Simulation summary

With LAK on r2SCAN geometries, we obtain for InAs:Hf (F-43m, N_Hf = 5.6×10²⁰ cm⁻³, 3.12% of In sites) (ordered doping with neutral centers, lattice parameters constrained to undoped r2SCAN+rVV10 values, excluding spin-orbit coupling) (remark: not checked against measurements; dopant states pin the Fermi level, so the carrier count is an estimate) a projection of the CBM state onto Hf of 0.6 % and a minority-spin CBM minus majority-spin CBM of 0.008 eV.